Computed values

According to r²SCAN, orthorhombic BiMoN₃ (space group Cmcm, no. 63) (-1% biaxial strain in the (001) plane) has an energy relative to the unstrained cell of 2.032 meV/atom and a mean in-plane stress, positive in tension of -2.305 GPa. According to BLYP, monoclinic Ca₂GaSbO₆ (space group C2/m, no. 12) (remark: doubtful: it includes the strain energy of another functional's geometry) has an energy of formation of -2.2 eV per atom.